Calculated properties

We ran r2SCANh on Cu2Ti3VP6O24 (space group P1, triclinic) and found that its heat of formation is -2.5 eV per atom.
When Sn2InNi3 (space group P6/mmm, hexagonal) is calculated with the Boltzmann equation for a metal (on r2SCAN's electron-phonon coupling, with PBEsol's spin-orbit correction), the electronic mean free path ℓ at T = 300 K from r²SCAN, with any spin–orbit coupling correction included is 18.9 nm, the resistivity due to phonon scattering at 300 K, calculated with the r2SCAN functional and any correction for spin-orbit interaction is 8.75 μΩ-cm, the r2SCAN resistivity of a square wire of width 8 nm at 300 K, including any spin-orbit correction is 10.4 μΩ-cm, the electron Drude lifetime τD at T = 300 K from r2SCAN, with spin–orbit correction if any is 28.4 fs, the ratio of the resistivity along the least conductive direction to that along the most conductive is 4.81 and the electron-phonon resistivity at 300 K along the direction of highest conductivity is 4.13 μΩ-cm.
When Ag2BaO4 (space group I41/a, tetragonal) is calculated with r2SCAN+U, the heat of formation is -1.2 eV per atom.
When Al3Cu7Ca2 (space group P2/m, monoclinic) is calculated with DFT (r2SCAN), the plasma energy ħω_p (r2SCAN) is 5.83 eV, the 300 K resistivity of 8-nm-wide square nanowires calculated with the r²SCAN functional is 14.6 μΩ-cm, the electrical resistivity due to phonon scattering at 77 K, calculated with Ziman's formula and the r2SCAN functional is 1.69 μΩ-cm, the Drude transport lifetime τtr at T = 300 K is 12.4 fs, the r2SCAN relative temperature coefficient of the electron-phonon resistivity, d(ln ρ)/dT, at 300 K is 0.370 % per K and the resistivity anisotropy ρ_max/ρ_min (r2SCAN) is 1.89.